First-principles data

Calculations on HfCl4 adsorbed on a full inhibitor layer of 1-octanethiol (bound by OctSH → C8H17S* + ½ H2; 5.7 per nm²), less one molecule per cell, on clean Ru(0001) surface (surface cell area 1.57 nm²) with rev-vdW-DF2//r2SCAN+rVV10 (remark: not checked against measurements; it binds more strongly between the inhibitors; the reference layer relaxed to a lower form) yield a molecular adsorption energy (negative if bound) of -0.31 eV. With optB88-vdW//r2SCAN+rVV10, we obtain for tricarbonyl(trimethylenemethane)ruthenium adsorbed on a full inhibitor layer of (dimethylamino)trimethylsilane (bound by SiMe3(NMe2) → SiC5H14N* + ½ H2; 1.9 per nm²) on clean Cu(110) surface (surface cell area 1.08 nm²) (remark: not checked against measurements) a molecular adsorption energy (negative if bound) of -0.82 eV. Calculations on (cyclopentadienyl)trimethoxohafnium adsorbed on a full inhibitor layer of acetylacetone (enol) (bound by Hacac + OH* → C5H7O2* + H2O; 3.3 per nm²) on amorphous HfO₂ with 6.7 OH/nm² (surface cell area 1.19 nm²) with ωB97M-V//r2SCAN+rVV10 (remark: not checked against measurements; one patch of a glass that a learned potential made) yield a molecular adsorption energy (negative if bound) of -0.84 eV. Calculations on bis(ethylbenzene)molybdenum adsorbed on dehydrated amorphous SiO₂ with 1.4 free OH groups per nm² and strained, exposed Si atoms (surface cell area 1.45 nm²) with r2SCAN+rVV10 (remark: not checked against measurements; one patch of a glass that a learned potential made; the slab has a lower form) yield a molecular adsorption energy (negative if bound) of -1.09 eV. With optB88-vdW//r2SCAN+rVV10, we obtain for MoO2Cl2 adsorbed on a full inhibitor layer of benzenethiol (bound by PhSH → C6H5S* + ½ H2; 2.0 per nm²) on clean Mo(110) surface (surface cell area 1.54 nm²) (remark: not checked against measurements; the inhibitors move aside, over an unknown barrier) a molecular adsorption energy (negative if bound) of -2.04 eV. Calculations on acetylacetone (enol) adsorbed on bare cubic TaN(100), distorted (1.54 nm² cell) with rev-vdW-DF2//r2SCAN+rVV10 (remark: not checked against measurements; a structure isn't fully relaxed; its electronic state is in doubt; the ideal slab's distortion is peculiar to this cell) yield a molecular adsorption energy (negative if bound) of -3.02 eV. Calculations on H2 adsorbed on amorphous InGaZnO4 with 6.9 OH per nm², carrying the product of O-H* + MoOCl4 → O-MoOCl3* + HCl (1.16 nm² cell) with optB88-vdW//r2SCAN+rVV10 (remark: not checked against measurements; one patch of a glass that a learned potential made; the precursor's own reaction is doubtful; the reference surface relaxed to a lower form; the slab has a lower form) yield a molecular adsorption energy (negative if bound) of -0.13 eV. Calculations on MoCl5 adsorbed on a full inhibitor layer of 3-hexyne (bound by hexyne + H* → C6H11*; 2.7 per nm²), less one molecule per cell, on amorphous WO₃ with 4.1 OH/nm² (model of the native oxide on W) (surface cell area 1.46 nm²) with HSE06-D3(BJ)//r2SCAN+rVV10 (remark: not checked against measurements; one patch of a glass that a learned potential made) yield a molecular adsorption energy (negative if bound) of -0.98 eV. With rev-vdW-DF2//r2SCAN+rVV10, we obtain for MoO2Cl2 adsorbed on a full inhibitor layer of iodoethane (bound by EtI → C2H5* + I*; 1.7 per nm²) on bare TiN(100) (1.78 nm² cell) (remark: not checked against measurements) a molecular adsorption energy (negative if bound) of -3.13 eV. Calculations on HfI4 adsorbed on a full inhibitor layer of butanethiol (bound by BuSH → C4H9S* + ½ H2; 6.1 per nm²), less one molecule per cell, on clean W(110) surface (surface cell area 1.48 nm²) with optB88-vdW//r2SCAN+rVV10 (remark: not checked against measurements; the reference layer relaxed to a lower form) yield a molecular adsorption energy (negative if bound) of -0.73 eV. Calculations on HfCl4 adsorbed on a full inhibitor layer of butanethiol (bound by BuSH + OH* → C4H9S* + H2O; 5.5 per nm²) on hydroxylated wurtzite ZnO(0001), with 5.6 bridging OH per nm² (1.44 nm² cell) with HSE06-D3(BJ)//r2SCAN+rVV10 (remark: not checked against measurements; the polar slab has an unscreened field) yield a molecular adsorption energy (negative if bound) of -0.40 eV. Calculations on tetrakis(ethylmethylamido)hafnium adsorbed on amorphous Al2O3 with 7.2 F per nm² (2.22 nm² cell) with r2SCAN+rVV10 (remark: not checked against measurements; includes a rearrangement of the surface; one patch of a glass that a learned potential made; the slab has a lower form) yield a molecular adsorption energy (negative if bound) of -3.14 eV. With HSE06-D3(BJ)//r2SCAN+rVV10, we obtain for bis(ethylcyclopentadienyl)ruthenium adsorbed on La₂O₃(0001) (hexagonal, hydroxylated, 10.0 OH/nm²) (surface cell area 1.20 nm²) (remark: not checked against measurements; the slab has a lower form; the surface has many forms, and lower ones may exist) a molecular adsorption energy (negative if bound) of -1.25 eV. With r2SCAN+rVV10, we obtain for tricarbonyl(trimethylenemethane)ruthenium adsorbed on a full inhibitor layer of 1,2-ethanedithiol (bound by ethanedithiol + NH2* → C2H5S2* + NH3; 3.4 per nm²), less one molecule per cell, on amorphous Si₃N₄ film surface with NH₂ and NH site densities of 4.3 and 4.3 nm⁻², respectively (surface cell area 1.16 nm²) (remark: not checked against measurements; one patch of a glass that a learned potential made; the reference layer relaxed to a lower form; the slab has a lower form) a molecular adsorption energy (negative if bound) of -0.77 eV. Calculations on bis(ethylcyclopentadienyl)ruthenium adsorbed on a full inhibitor layer of aniline (bound by aniline + OH* → C6H6N* + H2O; 2.7 per nm²) on model native oxide of Mo: a-MoO₃, 4.1 OH nm⁻² (surface cell area 1.46 nm²) with r2SCAN+rVV10 (remark: not checked against measurements; one patch of a glass that a learned potential made) yield a molecular adsorption energy (negative if bound) of -0.94 eV. Calculations on tetrakis(dimethylamido)hafnium adsorbed on a full inhibitor layer of acetylacetone (enol) (bound by Hacac + OH* → C5H7O2* + H2O; 2.5 per nm²) on native-oxide model for ruthenium consisting of a disordered RuO₂ layer on Ru(0001) with 3.8 OH per square nanometre (surface cell area 1.57 nm²) with r2SCAN+rVV10 (remark: not checked against measurements; its electronic state is in doubt; one patch of a glass that a learned potential made) yield a molecular adsorption energy (negative if bound) of -1.53 eV. With optB88-vdW//r2SCAN+rVV10, we obtain for tetrakis(ethylmethylamido)hafnium adsorbed on 4H-SiC(0001):H (one Si–H bond per topmost Si) (surface cell area 1.56 nm²) (remark: not checked against measurements; on the hexagonally stacked one of this polytype's two terraces) a molecular adsorption energy (negative if bound) of -0.89 eV. Calculations on Mo(CO)6 adsorbed on clean Co(0001) surface (surface cell area 0.84 nm²) with rev-vdW-DF2//r2SCAN+rVV10 (remark: this method missed its lab check on desorption; a lower, reacted state exists) yield a molecular adsorption energy (negative if bound) of -2.34 eV. Calculations on H2 adsorbed on amorphous Ta2O5 with 4.7 OH per nm², carrying the product of O-H* + Mo(NMe2)4 → O-Mo(NMe2)3* + HNMe2 (with further changes of bonds) (1.27 nm² cell) with rev-vdW-DF2//r2SCAN+rVV10 (remark: not checked against measurements; one patch of a glass that a learned potential made; the precursor's own reaction is doubtful; the slab has a lower form) yield a molecular adsorption energy (negative if bound) of -0.15 eV. With rev-vdW-DF2//r2SCAN+rVV10, we obtain for H2 adsorbed on Si(100)-(2×1), with one H on each dimer atom, carrying the product of Mo(PhEt)2 → Mo(PhEt)* + PhEt (with further changes of bonds) (surface cell area 1.18 nm²) (remark: not checked against measurements; the precursor's own reaction is doubtful) a molecular adsorption energy (negative if bound) of -0.07 eV.